Calculated properties

Crystal; Space group; Case; Theory; Result
FePt6Tm; No. 123; -; DFT-r2SCAN; bulk modulus B 220 GPa
GeIn2Te; No. 115; no spin; r²SCAN+rVV10; formation energy per atom -0.20 eV atom⁻¹
CuNi2PtO5; Cmmm; -; r²SCAN+U; formation energy per atom -0.94 eV atom⁻¹
Sc2O2Se; P-3m1; -; DFT-HSE06; calculated E_gap 2.11 eV